crystal, case, theory, remark, result
Si(110) surface covered with adsorbed hydrogen, "reaction PH3(g) + H* → PH2* + H2(g) (exchange with a surface group; the two bonds swap partners) at a surface Si atom, 1.25 nm² supercell", HSE06-D3(BJ)//r2SCAN+rVV10, not checked against measurements, "activation barrier from the adsorbed state 2.19 eV; E_TS relative to separated reactants 1.99 eV; E_b,rev referenced to the adsorbed products 2.30 eV; maximum uphill energy along the full pathway through desorption, from any state to any later one 2.19 eV"
clean Ru(0001), "reaction BH3 → BH2* + H* (dissociative adsorption), 1.01 nm² supercell", r2SCAN+rVV10, this method missed its lab check on barriers, activation barrier from the adsorbed state 0.29 eV; E_TS relative to separated reactants -3.00 eV; reverse barrier 0.22 eV
(111) surface of germanium with every outermost atom terminated by a single hydrogen atom, "etch step (*Ge)3GeH + HBr(g) → (*Ge)2GeHBr + *GeH (HBr breaking the Ge-Ge back bond), cell area 1.25 nm²", rev-vdW-DF2//r2SCAN+rVV10, r2SCAN+rVV10 missed its lab check on barriers, energy barrier from the adsorbed reactants to the transition state 1.45 eV; TS energy relative to isolated reactants 1.29 eV; reverse barrier 1.08 eV; ΔE‡_overall (maximum of E_j − E_i with state j after state i) 1.45 eV
"methyl-terminated amorphous SiO₂ with residual OH (2.8 Si-CH₃ and 1.4 OH per nm²), a model of SiOCH", "reaction OctSH → C8H17S* + H* (by S-H scission, opening one of the surface's Si-O bonds; OctSH = 1-octanethiol), surface cell area 2.90 nm²", rev-vdW-DF2//r2SCAN+rVV10, r2SCAN+rVV10 missed its lab check on barriers; one patch of a glass that a learned potential made; the slab may have a lower form, E_a from the adsorbed state 1.44 eV; E_TS relative to the separated reactants 0.60 eV
bare Cu(100), "reaction HfCl4 → HfCl3* + Cl*, 1.01 nm² cell", optB88-vdW//r2SCAN+rVV10, r2SCAN+rVV10 missed its lab check on barriers, E_a from the adsorbed state 0.31 eV; E_TS relative to the separated reactants -0.85 eV
"clean Si(001)-2×1, with its top layer of Ge", "reaction BH3(g) → BH2* + H* (dissociative adsorption) at the two atoms of one dimer (bare Ge and bare Ge), 2.36 nm² cell", RPBE//r2SCAN+rVV10, r2SCAN+rVV10 missed its lab check on barriers, activation barrier from the adsorbed state 0.17 eV; E_TS relative to separated reactants -0.77 eV; reverse barrier 0.12 eV
bare TiN(100) slab, "reaction CoCp(CO)2 → Co(CO)2* + C5H5* (CoCp(CO)2 = dicarbonyl(cyclopentadienyl)cobalt), surface cell area 1.16 nm²", RPBE//r2SCAN+rVV10, r2SCAN+rVV10 missed its lab check on barriers; a higher saddle may lie on the way; a lower path may exist; the adsorbed molecule has a nearly broken bond; the saddle may be that of another motion, E_a from the adsorbed state 1.31 eV
"β-Si₃N₄ (101̄0) surface with NH₂ and NH densities of 4.5 and 4.5 nm⁻², respectively", "reaction N-H* + Hf(NMe2)4 → N-Hf(NMe2)3* + HNMe2 (first ligand exchange), 1.32 nm² supercell", ωB97M-V//r2SCAN+rVV10, r2SCAN+rVV10 missed its lab check on barriers, "activation barrier from the adsorbed state 0.42 eV; E_TS relative to separated reactants -0.87 eV; E_b,rev referenced to the adsorbed products 0.86 eV; maximum uphill energy along the full pathway through desorption, from any state to any later one 0.80 eV"
bare Mo(110), "reaction GaMe3 → C3H8Ga* + H* (by C-H scission; GaMe3 = trimethylgallium), 1.12 nm² cell", rev-vdW-DF2//r2SCAN+rVV10, "r2SCAN+rVV10 missed its lab check on barriers; a lower, reacted state exists", E_a from the adsorbed state 0.46 eV
"hydroxylated monoclinic ZrO2(-111), with 4.5 bridging OH per nm²", "reaction RuCpEt(CO)2 → Ru(C5H5)(CO)2* + Et* (RuCpEt(CO)2 = dicarbonyl(cyclopentadienyl)(ethyl)ruthenium), 1.33 nm² cell", rev-vdW-DF2//r2SCAN+rVV10, r2SCAN+rVV10 missed its lab check on barriers; a higher saddle may lie on the way; a lower path may exist; the saddle covers only part of the step, E_a from the adsorbed state 1.99 eV; E_TS relative to the separated reactants 1.27 eV
"H-covered Si(001)-2×1, with one C atom just under the site", "reaction BH3(g) + H* → BH2* + H2(g) (exchange with a surface group; the two bonds swap partners) at a surface Si atom, 2.36 nm² cell", r2SCAN+rVV10, not checked against measurements; a barrierless path may exist; a higher saddle may lie on the way; the saddle covers only a later part of the step; the saddle may be that of another motion, "ΔE‡ (from the start of the path) 0.45 eV; E_TS relative to separated reactants -0.11 eV; E_b,rev referenced to the adsorbed products 0.16 eV"
amorphous Al2O3 with 7.2 OH per nm², "reaction [C5H7O2]* + MoOCl4 → Cl* + [C5H7O2]MoOCl3* at a full inhibitor layer of acetylacetone (enol) (bound by Hacac + OH* → C5H7O2* + H2O; 3.6 per nm²), 1.11 nm² cell", HSE06-D3(BJ)//r2SCAN+rVV10, "not checked against measurements; a higher saddle may lie on the way; an unconfirmed saddle; one patch of a glass that a learned potential made; the adsorbed precursor is ionized, so this holds only at about one per cell; the slab has a lower form", E_a from the adsorbed state 3.23 eV
clean W(110), "reaction Et2S → C4H9S* + H* (by C-H scission; Et2S = diethyl sulfide), surface cell area 1.13 nm²", r2SCAN+rVV10, this method missed its lab check on barriers, E_a from the adsorbed state 0.62 eV; E_TS relative to the separated reactants -1.87 eV
amorphous phase of Si₂N₂O, "reaction Si-O + NH3 → Si-NH2 + H-O of one molecule with one Si-O bond, avg. over 3 typical bond sites", r2SCAN+rVV10, "barely checked against measurements; a learned potential made the glass; probably about 0.2 eV too low, to judge by coupled cluster on molecules; at some sites the attacked bond doesn't fully break; includes the molecule's move from another atom, where it may react more easily; at some sites a higher saddle may lie on the way", transition-state energy above the molecule's lowest state beside the bond 2.96 eV
"bare Si₀.₇₅Ge₀.₂₅(001)-2×1 surface, epitaxially strained to silicon (−1.0%)", "reaction Si2H6(g) → Si2H5* + H* (dissociative adsorption) at the two atoms of one dimer (bare Ge and bare Ge), 2.36 nm² supercell", rev-vdW-DF2//r2SCAN+rVV10, r2SCAN+rVV10 missed its lab check on barriers; one random arrangement of the alloy, "activation barrier from the adsorbed state 0.61 eV; E_TS relative to separated reactants 0.12 eV; reverse barrier 1.66 eV; overall barrier height, largest energy difference between any state and a later, higher one 0.61 eV"